Computed values

Compound & Space group & Case & Functional & Density of states within about 0.4 eV of the Fermi level [states/eV per atom] \\
\hline
NbMoAl10 & R-3 & Si substituting for Al (next to 9 Al and 3 Mo), 1 in 40 & DFT (r2SCAN) & 0.208 \\
C49 HfSi2 & Cmcm & neutral C interstitial, 30-atom cell & DFT-PBEsol & 0.290 \\
Al2Ni & P-3m1 & - & DFT (r2SCAN) & 0.407 \\
alpha-HgNa & - & - & revPBE+D3(BJ) & 0.403 \\